## monoclinic As2Se3 (P21/c), Pd on As's site
r²SCAN+rVV10, against HSE06's band edges results
defect's donor level, below the conduction-band bottom: 1.54 eV
defect's acceptor level, above the valence-band top: 1.11 eV
defect's deepest level, from the nearer band edge: 0.90 eV

## ordered MgSe0.5S0.5 (P-4m2, No. 115), interstitial Mn
r²SCAN, against HSE06's band edges results
defect's donor level, below the conduction-band bottom: 0.64 eV
defect's deepest level, from the nearer band edge: 1.13 eV

## Sc2O3 (scandium sesquioxide) (R-3c, No. 167), interstitial N
r²SCAN, against HSE06's band edges results
defect's donor level, below the conduction-band bottom: 3.83 eV
defect's acceptor level, above the valence-band top: 2.70 eV
defect's deepest level, from the nearer band edge: 2.70 eV

## Cu2MgSnTe4 (I-42m), interstitial Cl
r²SCAN+rVV10, against HSE06's band edges results
defect's donor level, below the conduction-band bottom: 0.53 eV
defect's acceptor level, above the valence-band top: 0.40 eV
defect's deepest level, from the nearer band edge: 0.40 eV

## B1 baria, interstitial As
r²SCAN, against HSE06's band edges results
defect's donor level, below the conduction-band bottom: 1.22 eV
defect's acceptor level, above the valence-band top: 2.11 eV
defect's deepest level, from the nearer band edge: 1.22 eV

## Bi2 O10 Se3 (C2/c, No. 15), substitutional Ge impurity at the Bi site
r²SCAN, against HSE06's band edges results
defect's donor level, below the conduction-band bottom: 2.48 eV
defect's acceptor level, above the valence-band top: 2.52 eV
defect's deepest level, from the nearer band edge: 2.48 eV
peak of the defect's emission: 1.18 eV
defect's classical barrier to capture: 0.20 eV

## O10 Sr4 Ti3 (I4/mmm, No. 139), substitutional Pb impurity at the Ti site
r²SCAN, against HSE06's band edges results
defect's donor level, below the conduction-band bottom: 2.96 eV
defect's deepest level, from the nearer band edge: 0.40 eV

## InAlN2 (Pmc21), Ni on In's site
r²SCAN, against HSE06's band edges results
defect's donor level, below the conduction-band bottom: 1.98 eV
defect's acceptor level, above the valence-band top: 1.96 eV
defect's deepest level, from the nearer band edge: 0.54 eV

## O6 Sc3 Y1 (Ia-3, No. 206), substitutional Ge impurity at the Y site
r²SCAN, against HSE06's band edges results
defect's donor level, below the conduction-band bottom: 1.37 eV
defect's acceptor level, above the valence-band top: 4.04 eV
defect's deepest level, from the nearer band edge: 1.37 eV

## yttrium gallium garnet (YGG), interstitial Li
r²SCAN, against HSE06's band edges results
defect's donor level, below the conduction-band bottom: 0.42 eV
defect's deepest level, from the nearer band edge: 0.42 eV

## Ag2 Cd1 Se2 Si1 Te2 (C2, No. 5), interstitial Ni
r²SCAN+rVV10, against HSE06's band edges results
defect's donor level, below the conduction-band bottom: 0.81 eV
defect's deepest level, from the nearer band edge: 0.52 eV

## Bi2(SeO3)3 (P21/c), Ge on Bi's site
r²SCAN, against HSE06's band edges results
defect's donor level, below the conduction-band bottom: 2.32 eV
defect's acceptor level, above the valence-band top: 2.46 eV
defect's deepest level, from the nearer band edge: 2.32 eV